{"formula": "Ga2NCl", "case": "2D sheet", "xc": "PBE", "mean distance to the nearest neighbour [Å]": 2.004, "height between the outermost atoms [Å]": 5.591, "lattice constant a [Å]": 3.285, "lattice constant b [Å]": 9.579, "mean distance from the Ga site to its first shell of neighbours [Å]": 1.880}